* rhombohedral Ca3 P1 Sb1 (space group R3c), Mössbauer hyperfine parameters of 121Sb: r²SCAN+rVV10 antimony isomer shift referenced to InSb 1.25 mm/s, nuclear quadrupole coupling constant of antimony -2.13 mm/s, principal EFG component Vzz at the Sb site 4.85 ×10²¹ V/m², EFG asymmetry parameter η at the Sb site 0.00
* Sn2Sb2Te5 (space group P-3m1), 121Sb Mössbauer spectrum: r²SCAN+rVV10 antimony isomer shift referenced to InSb -5.86 mm/s, nuclear quadrupole coupling constant of antimony -0.56 mm/s, principal EFG component Vzz at the Sb site 1.27 ×10²¹ V/m², EFG asymmetry parameter η at the Sb site 0.00
* cubic F4 Li1 Sb1 (space group P213), Mössbauer hyperfine parameters of 121Sb: r²SCAN antimony isomer shift referenced to InSb -6.73 mm/s, nuclear quadrupole coupling constant of antimony 15.84 mm/s, principal EFG component Vzz at the Sb site -36.1 ×10²¹ V/m², EFG asymmetry parameter η at the Sb site 0.00
* tetragonal Al1 Cr1 O6 Sb1 (space group P42nm), Mössbauer hyperfine parameters of 121Sb: r²SCAN antimony isomer shift referenced to InSb 8.15 mm/s, nuclear quadrupole coupling constant of antimony -1.84 mm/s, principal EFG component Vzz at the Sb site 4.21 ×10²¹ V/m², EFG asymmetry parameter η at the Sb site 0.41
* hexagonal strontium nickel antimonide (SrNiSb) (space group P-6m2), Mössbauer hyperfine parameters of 121Sb: r²SCAN+rVV10 antimony isomer shift referenced to InSb 1.79 mm/s
* rhombohedral Co1 S2 Sb1 (space group R-3m), Mössbauer hyperfine parameters of 121Sb: r²SCAN antimony isomer shift referenced to InSb -5.13 mm/s, nuclear quadrupole coupling constant of antimony -10.13 mm/s, principal EFG component Vzz at the Sb site 23.1 ×10²¹ V/m², EFG asymmetry parameter η at the Sb site 0.00
* hexagonal zirconium bismuth antimonide (Zr10Bi3Sb3) (space group P-62m), Mössbauer hyperfine parameters of 121Sb: r²SCAN antimony isomer shift referenced to InSb 2.00 mm/s, nuclear quadrupole coupling constant of antimony -4.03 mm/s, principal EFG component Vzz at the Sb site 9.19 ×10²¹ V/m², EFG asymmetry parameter η at the Sb site 0.66
* trigonal Fe1 O6 Rh1 Sb1 (space group P-31c), Mössbauer hyperfine parameters of 121Sb: r²SCAN antimony isomer shift referenced to InSb 6.82 mm/s, nuclear quadrupole coupling constant of antimony -2.27 mm/s, principal EFG component Vzz at the Sb site 5.18 ×10²¹ V/m², EFG asymmetry parameter η at the Sb site 0.00
* cubic calcium nickel antimonide (CaNi4Sb12) (space group Im-3), Mössbauer hyperfine parameters of 121Sb: r²SCAN antimony isomer shift referenced to InSb -1.80 mm/s, nuclear quadrupole coupling constant of antimony 3.84 mm/s, principal EFG component Vzz at the Sb site -8.77 ×10²¹ V/m², EFG asymmetry parameter η at the Sb site 0.58
* rhombohedral Ba2 O6 Sb1 Zn1 (space group R-3m), Mössbauer hyperfine parameters of 121Sb: r²SCAN antimony isomer shift referenced to InSb 7.71 mm/s, nuclear quadrupole coupling constant of antimony -0.44 mm/s, principal EFG component Vzz at the Sb site 1.00 ×10²¹ V/m², EFG asymmetry parameter η at the Sb site 0.03
* orthorhombic Bi2 O8 Sb1 Y1 (space group Cmmm), Mössbauer hyperfine parameters of 121Sb: r²SCAN antimony isomer shift referenced to InSb 7.47 mm/s, nuclear quadrupole coupling constant of antimony 2.13 mm/s, principal EFG component Vzz at the Sb site -4.86 ×10²¹ V/m², EFG asymmetry parameter η at the Sb site 0.21
* monoclinic zirconium niobium antimonide (Zr3NbSb) (space group C2/m), Mössbauer hyperfine parameters of 121Sb: r²SCAN antimony isomer shift referenced to InSb 2.01 mm/s, nuclear quadrupole coupling constant of antimony -3.70 mm/s, principal EFG component Vzz at the Sb site 8.44 ×10²¹ V/m², EFG asymmetry parameter η at the Sb site 0.05
* langasite-type La3Zn3Ge2SbO14, Mössbauer hyperfine parameters of 121Sb: r²SCAN antimony isomer shift referenced to InSb 7.96 mm/s, nuclear quadrupole coupling constant of antimony 0.67 mm/s, principal EFG component Vzz at the Sb site -1.53 ×10²¹ V/m², EFG asymmetry parameter η at the Sb site 0.00
* rhombohedral Au1 Sb3 Te4 Y8 (space group R-3m), Mössbauer hyperfine parameters of 121Sb: r²SCAN+rVV10 antimony isomer shift referenced to InSb 1.62 mm/s, nuclear quadrupole coupling constant of antimony -0.74 mm/s, principal EFG component Vzz at the Sb site 1.68 ×10²¹ V/m², EFG asymmetry parameter η at the Sb site 0.03
* rhombohedral Bi2 Sb1 Te1 (space group R-3m), Mössbauer hyperfine parameters of 121Sb: r²SCAN+rVV10 antimony isomer shift referenced to InSb -1.39 mm/s
* rhombohedral Br12 Cs4 Mn1 Sb2 (space group R-3m), Mössbauer hyperfine parameters of 121Sb: r²SCAN+rVV10 antimony isomer shift referenced to InSb -8.70 mm/s, nuclear quadrupole coupling constant of antimony 2.49 mm/s, principal EFG component Vzz at the Sb site -5.68 ×10²¹ V/m², EFG asymmetry parameter η at the Sb site 0.02
* Mg16Al12Sb (space group Cm), 121Sb Mössbauer spectrum: r²SCAN antimony isomer shift referenced to InSb -1.46 mm/s, nuclear quadrupole coupling constant of antimony -2.88 mm/s, principal EFG component Vzz at the Sb site 6.57 ×10²¹ V/m², EFG asymmetry parameter η at the Sb site 0.30
* C12H12Cl3N2Sb (space group P-1), 121Sb Mössbauer spectrum: r²SCAN+rVV10 antimony isomer shift referenced to InSb -7.90 mm/s, nuclear quadrupole coupling constant of antimony 7.01 mm/s, principal EFG component Vzz at the Sb site -16.0 ×10²¹ V/m², EFG asymmetry parameter η at the Sb site 0.48
* rhombohedral Ga1 Sb1 Te2 (space group R-3m), Mössbauer hyperfine parameters of 121Sb: r²SCAN+rVV10 antimony isomer shift referenced to InSb -5.94 mm/s, nuclear quadrupole coupling constant of antimony -0.38 mm/s, principal EFG component Vzz at the Sb site 0.86 ×10²¹ V/m², EFG asymmetry parameter η at the Sb site 0.00
* orthorhombic yttrium magnesium antimonide (YMg14Sb) (space group Amm2), Mössbauer hyperfine parameters of 121Sb: r²SCAN antimony isomer shift referenced to InSb -0.47 mm/s, nuclear quadrupole coupling constant of antimony 8.34 mm/s, principal EFG component Vzz at the Sb site -19.0 ×10²¹ V/m², EFG asymmetry parameter η at the Sb site 0.63
* orthorhombic S2 Sb1 Sr4 (space group Cmcm), Mössbauer hyperfine parameters of 121Sb: r²SCAN+rVV10 antimony isomer shift referenced to InSb 1.32 mm/s, nuclear quadrupole coupling constant of antimony 6.69 mm/s, principal EFG component Vzz at the Sb site -15.3 ×10²¹ V/m², EFG asymmetry parameter η at the Sb site 0.57
* Au3Sb (space group Cmcm), 121Sb Mössbauer spectrum: r²SCAN antimony isomer shift referenced to InSb -4.08 mm/s, nuclear quadrupole coupling constant of antimony -3.58 mm/s, principal EFG component Vzz at the Sb site 8.16 ×10²¹ V/m², EFG asymmetry parameter η at the Sb site 0.07
* monoclinic Ag2 P1 S4 Sb1 (space group Cm), Mössbauer hyperfine parameters of 121Sb: r²SCAN antimony isomer shift referenced to InSb -5.67 mm/s, nuclear quadrupole coupling constant of antimony 9.83 mm/s, principal EFG component Vzz at the Sb site -22.4 ×10²¹ V/m², EFG asymmetry parameter η at the Sb site 0.14
* hexagonal La3 N1 Sb1 (space group P63/mmc), Mössbauer hyperfine parameters of 121Sb: r²SCAN+rVV10 antimony isomer shift referenced to InSb 1.52 mm/s, nuclear quadrupole coupling constant of antimony 0.38 mm/s, principal EFG component Vzz at the Sb site -0.86 ×10²¹ V/m², EFG asymmetry parameter η at the Sb site 0.00
* monoclinic Mn1 Sb1 Te4 (space group C2/m), Mössbauer hyperfine parameters of 121Sb: r²SCAN+rVV10 antimony isomer shift referenced to InSb -3.76 mm/s, nuclear quadrupole coupling constant of antimony 1.67 mm/s, principal EFG component Vzz at the Sb site -3.82 ×10²¹ V/m², EFG asymmetry parameter η at the Sb site 0.67
* SrPt2InSb (space group P21/m), 121Sb Mössbauer spectrum: r²SCAN antimony isomer shift referenced to InSb 1.38 mm/s, nuclear quadrupole coupling constant of antimony -1.99 mm/s, principal EFG component Vzz at the Sb site 4.54 ×10²¹ V/m², EFG asymmetry parameter η at the Sb site 0.19
* monoclinic Sb1 Te5 Y6 (space group C2/m), Mössbauer hyperfine parameters of 121Sb: r²SCAN+rVV10 antimony isomer shift referenced to InSb 1.82 mm/s, nuclear quadrupole coupling constant of antimony -0.24 mm/s, principal EFG component Vzz at the Sb site 0.55 ×10²¹ V/m², EFG asymmetry parameter η at the Sb site 0.63
* BiIn2SbTe4 (space group P2/m), 121Sb Mössbauer spectrum: r²SCAN+rVV10 antimony isomer shift referenced to InSb -6.13 mm/s, nuclear quadrupole coupling constant of antimony 0.53 mm/s, principal EFG component Vzz at the Sb site -1.21 ×10²¹ V/m², EFG asymmetry parameter η at the Sb site 0.26
* orthorhombic rhodium tin antimonide (Rh4SnSb) (space group Cmcm), Mössbauer hyperfine parameters of 121Sb: r²SCAN antimony isomer shift referenced to InSb 2.15 mm/s, nuclear quadrupole coupling constant of antimony -9.38 mm/s, principal EFG component Vzz at the Sb site 21.4 ×10²¹ V/m², EFG asymmetry parameter η at the Sb site 0.40
* orthorhombic Ag2 Ba1 Sb1 Se4 (space group I222), Mössbauer hyperfine parameters of 121Sb: r²SCAN+rVV10 antimony isomer shift referenced to InSb -4.65 mm/s, nuclear quadrupole coupling constant of antimony 0.33 mm/s, principal EFG component Vzz at the Sb site -0.76 ×10²¹ V/m², EFG asymmetry parameter η at the Sb site 0.44
* cubic palladium gallium antimonide (PdGaSb) (space group F-43m), Mössbauer hyperfine parameters of 121Sb: r²SCAN antimony isomer shift referenced to InSb -0.84 mm/s, nuclear quadrupole coupling constant of antimony 0.00 mm/s
* cubic praseodymium copper antimonide (Pr3Cu3Sb4) (space group I-43d), Mössbauer hyperfine parameters of 121Sb: r²SCAN antimony isomer shift referenced to InSb 1.02 mm/s, nuclear quadrupole coupling constant of antimony 7.88 mm/s, principal EFG component Vzz at the Sb site -18.0 ×10²¹ V/m², EFG asymmetry parameter η at the Sb site 0.00